First-principles data

Y4ZnN3 (P63/mmc), neutral N vacancy (site 1 of 2), 48-atom cell, from the pure elements by HSE06 (remark: doubtful: it includes the strain energy of another functional's geometry) → energy of formation 3.89 eV
Ga4SeSTe4 (Cm) by HSE06 → E_f -0.51 eV per atom
Mg5CuZn4 (P4/mmm), neutral Mg-on-Zn antisite (14-fold site), 40-atom cell by r2SCAN → avg. 1NN radial relaxation around the defect (+ outward, − inward) 0.051 Å, maximum change in position of a host atom 0.165 Å
Ni₉Ge₂As (P4/mmm), bismuth substitutional on germanium (BiGe), on 1 of 8 sublattice sites by PBEsol (remark: doubtful: the average over energy may be far from the value at the Fermi level itself, and can even change the other way) → density of states N(E) averaged over approximately E_F ± 0.4 eV 0.671 states/eV per atom
Zr₃RhGa₅(101̄0) surface (P6̄2m), 22.9 Å slab by HISS → theoretical band gap E_g 0.00 eV
keatite (SiO2) (P43212), neutral O vacancy (site 1 of 3), 36-atom cell, Si-rich by HSE06 → energy of formation 1.31 eV
Ni3C (R-3c), Br substituting for C, 1 in 8 by r2SCAN+rVV10 → density of states N(E) averaged over approximately E_F ± 0.4 eV 0.594 states/eV per atom
ScNiGa2 (Cmcm), (001) surface, 6.4 Å film by SevenNet-l3i5 (machine-learned potential) → surface formation energy 1.25 J/m²
Zn2Si2P3As (C2), Se substituting for As, 1 in 4 by HSE06 → theoretical largest energy gap near the Fermi level 1.606 eV, theoretical occupied-unoccupied gap 0.000 eV
Mn₇PdN₂ (P4/mmm), chlorine substitutional on nitrogen (ClN), on 1 of 8 sublattice sites by r2SCAN → unit-cell parameter a 4.044 Å, length of lattice vector c 8.069 Å, ⟨d_NN⟩ (dopant site, 6-fold coordination) 2.199 Å, volume change per atom 3.629 %
MgSc₂MnO₆ (R3̄) by HSE06 → total magnetic moment per atom 0.30 Bohr magnetons per atom
CdZnIn₄O₈ (C2/m), neutral oxygen-site vacancy (VO) (next to 3 In and 1 Zn), 28-site supercell, all Δμ = 0 relative to the elemental phases by PBEsol+D3(BJ) (remark: doubtful: it includes the strain energy of another functional's geometry) → energy of formation 3.77 eV
Fe₃PdPtNi₂ (P1̄) by MACE-MPA-0 (machine-learned potential) → bulk modulus B 177 GPa
Pt₃Cu₇(010) surface (C2/m), 5.6 Å slab by PBEsol → density of states N(E) averaged over approximately E_F ± 0.2 eV 0.556 states/eV per atom
Ag₂CdO₄ (I4₁/a) by HSE06 → unit-cell parameter a 5.904 Å, length of lattice vector c 9.981 Å, crystallographic density D_x 7.487 g/cm3, mean NN distance 2.044 Å, average distance from Ag to its 4 nearest neighbors 1.982 Å
Hf₃Rh₂In₃ (P31m), gallium substitutional on indium (GaIn), on 1 of 18 sublattice sites by PBEsol → density of states N(E) averaged over approximately E_F ± 0.4 eV 0.461 states/eV per atom
CrCo₅Ga₄(101) surface (P4/mmm), 8.3 Å slab by PBEsol → WF 4.29 eV
InAl₅P₃Sb₃ (P3m1), zinc substitutional on indium (ZnIn), on 1 of 4 sublattice sites by mBEEF (remark: doubtful: the moment doesn't fit the electron count, so bands are partly filled on this k-mesh) → total magnetic moment per cell 0.556 μB, largest atomic spin magnetic moment 0.060 μB
YSc₂Al₂N₅ (C2/m) by SevenNet-0 (machine-learned potential) → Hill-averaged shear modulus G_H 104.4 GPa, Hill-averaged Young's modulus 268.2 GPa, largest normal-mode wavenumber at the simulation cell's Brillouin-zone center 737.3 1/cm, ν (Hill average) 0.284, v_L (polycrystal) 8.732 km/s, v_t (polycrystal) 4.793 km/s
PbAt₂ (Cmc2₁) by rVV10 → Hill-averaged shear modulus G_H 7.12 GPa, Hill-averaged Young's modulus 18.78 GPa, ν (Hill average) 0.319
WPd4 (R-3m), neutral C interstitial, 35-atom cell, from the pure elements by r2SCAN → energy of formation 1.05 eV
Sn₅Ge₃Si₄ (Pm), neutral tin-site vacancy (VSn) (site 2 of 5), 24-atom host supercell by PBEsol → density of states N(E) averaged over approximately E_F ± 0.4 eV 0.271 states/eV per atom
Pd5Zn (C2/m) by SG4 → atomic volume 14.3 Å3/atom
Pd₄Cu₃As (I4/mmm), gallium substitutional on arsenic (GaAs), on 1 of 4 sublattice sites by PBEsol → substitutional energy -1.22 eV
Hf₃Nb₂C₃N₂ (I4/mmm) by r2SCAN → atomic volume 11.7 Å3/atom
MgCdPt₄Ga₂ (Cmmm) by rev-vdW-DF2 → E_f -0.55 eV per atom
Mg₂LaPd(100) surface (Cmcm), 10.7 Å slab by HSE06 → WF 3.18 eV
Ba₂LaNbO₆ (C2/m), manganese substitutional on niobium (MnNb), on 1 of 4 sublattice sites by DD-r2SCANH → theoretical largest energy gap near the Fermi level 2.995 eV, theoretical occupied-unoccupied gap 1.100 eV, total magnetic moment per cell 2 μB, largest atomic spin magnetic moment 2.745 μB
Mg₆SSe₅(010) surface (C2/m), 17.2 Å slab by HSE06 → mean NN distance 2.626 Å, distance between the top and bottom atomic planes of the slab 15.55 Å, minimum atomic pair distance r_min 2.466 Å
Sc2Ni2Si (C2/c), (010) surface, 10.0 Å film by PBEsol → WF 3.74 eV
Tl₂MnGeCl₆(101̄0) surface (R3̄), 8.3 Å slab by HISS (remark: not the ground state) → largest atomic spin magnetic moment 4.459 μB
Bi₅SbSe₂Te₇ (P1), phosphorus substitutional on selenium (PSe) (next to 6 Bi), on 1 of 4 sublattice sites by r2SCAN+D3(BJ) → unit-cell parameter a 4.272 Å, cell length b 11.39 Å, length of lattice vector c 11.50 Å, ⟨d_NN⟩ (dopant site, 6-fold coordination) 2.977 Å, volume change per atom -1.590 %